Computed values

Ce8TaS17 (space group C2/m) by HSE06 => calculated band gap 0.3 eV